Computed values

trigonal Mg6Pd2Zn [P-3m1, no. 164], Ag on the Mg site (Ag_Mg) (next to 3 Mg, 3 Pd and 1 Zn), 1 in 24 by DFT-r2SCAN → lattice parameter a 4.615 angstrom, unit-cell edge length c 8.629 angstrom, relative change in mean atomic volume -0.455 %
Ga5N2P3 [Imm2], (100) surface, 7.1 Å film by DFT (LDA) → calculated energy band gap 1.38 eV
tetragonal Fe3GaAl2 [P4/mmm, no. 123] by DFT-r2SCAN (remark: doubtful: it includes the strain energy of another functional's geometry) → heat of formation -0.06 eV/atom
Co3NiS8 [C2/m] by r2SCAN+rVV10 → calculated energy band gap 0.00 eV
rhombohedral Y2Rh3Cu [R-3m, no. 166], Ni on the Cu site (Ni_Cu), 1 in 4 by optPBE-vdW (remark: doubtful: it includes the strain energy of another functional's geometry) → energy of substitution -0.30 eV
V3Cu [Cmmm], (010) surface, 9.7 Å film by PET-MAD-S 1.6 (machine-learned potential) → surface energy 2.44 J/m²
monoclinic lanthanum diarsenide(0 0 1) surface [P21/c, no. 14], 5.1 Å film by DFT-PBEsol (remark: doubtful) → E_vac − EF 3.37 eV
monoclinic BaTiS4(0 0 1) surface [C2/c, no. 15], 5.6 Å film by HISS → calculated minimum direct band gap 3.035 eV
trigonal ZrNb2MoS8 [P3m1, no. 156], neutral Mo antisite on the S site (Mo_S) (site 4 of 8), 36-atom cell by rVV10 (remark: doubtful: a label or description may not fit the structure that was computed) → DOS within ~0.4 eV of EF 0.415 states/eV per atom, spin polarization P close to the Fermi level 5.57 %, total spin moment per cell 1.91 Bohr magnetons, largest atomic spin magnetic moment 1.512 Bohr magnetons
monoclinic Sn2GeCl8 [P21/c, no. 14] by rVV10 → heat of formation -1.06 eV/atom
orthorhombic Zr2TiPt2NiGe3 [Imm2, no. 44] by DFT-HSE06 → average bond length from Zr to its 10 closest atoms 2.858 angstrom
Sr4HfTiO8 [Cmmm] by DFT-PBEsol → atomic volume 14.2 Å^3/atom
monoclinic barium tungstate [C2/c, no. 15], Cd on the W site (Cd_W), 1 in 4 by DFT-PBEsol → total spin moment per cell 3.999 Bohr magnetons, largest atomic spin magnetic moment 0.701 Bohr magnetons
tetragonal LaCoBC(0 0 1) surface [P4/nmm, no. 129], 7.7 Å film by DFT-PBEsol → nearest-neighbor distance averaged over all atoms 1.938 angstrom, distance between the top and bottom atomic planes of the slab 4.965 angstrom, minimum interatomic distance 1.515 angstrom
Ag2Al [P4/nmm], (100) surface, 5.7 Å film by DFT-HSE06 → DOS within ~0.2 eV of EF 0.295 states/eV per atom
trigonal InAl3N2As2(11-20) surface [P3m1, no. 156], 5.5 Å film by DFT-r2SCAN → ionization energy 5.28 eV